First-principles data

PBE predicts that Hf2NS [Pmm2, no. 25] has an electronic density of states near the Fermi level (within about 0.2 eV) of 0.488 states/eV per atom and an average band velocity magnitude at E_F of 3.590 10⁵ m/s. RPBE predicts that Zr2WTiSi4 [Pm, no. 6] (-1.6% uniaxial strain parallel to [100]) has an electronic density of states near the Fermi level (within about 0.2 eV) of 0.552 states/eV per atom.